Computed values

Calculations on a Zn atom (bonded to 4 O; 3.10 Å from the defect) at an O vacancy (charge +2; the missing O was bonded to 3 In; nearest metals In at 2.3 Å, In at 2.3 Å, In at 2.4 Å, Zn at 3.1 Å and In at 3.6 Å) in a-InZnO (In:Zn = 2:1) with r²SCAN (remark: not checked against measurements; a learned potential made the glass; without the cell's charged background, about 0.2 eV higher per unit of positive charge; with the core hole its sign may differ) yield an initial-state Zn 1s binding-energy shift (relative to its element's mean in the defect-free film) of 0.20 eV and an initial-state Zn 1s binding-energy shift (relative to the same atom without the defect) of -0.10 eV.